DFT results

CuV5O12 (space group C2) was studied in r2SCAN+U, where its site moments (Cu) equals -0.07 μB.
tetragonal LaYMgZn (space group P4mm) was studied in r²SCAN, where its site moments (La) equals 0.10 μB.
hexagonal La5CoPb3 (space group P63/mcm) was studied in r²SCAN, where its site moments (Co) equals 1.12 μB and its site moments (Pb) equals 0.05 μB.
Within r2SCAN+rVV10, rhombohedral BaSrPdAl (space group R3m) is found to have a site moments (Ba) of 0.06 μB, a site moments (Pd) of 0.06 μB and a site moments (Al) of 0.04 μB.
Within r²SCAN, orthorhombic CuAu3F9 (space group C2221) is found to have a site moments (Cu) of 0.77 μB.
Within r2SCAN+rVV10, RbCuPuTeSe2 (space group P21/m) is found to have a site moments (Cu) of -0.05 μB, a site moments (Pu) of 4.44 μB and a site moments (Te) of -0.05 μB.
FeTa2F12 (space group P-1) was studied in r2SCAN+U+rVV10, where its site moments (Fe) equals 3.47 μB.
hexagonal Gd3CoAlS7 (space group P63) was studied in r²SCAN, where its site moments (Co) equals 2.43 μB.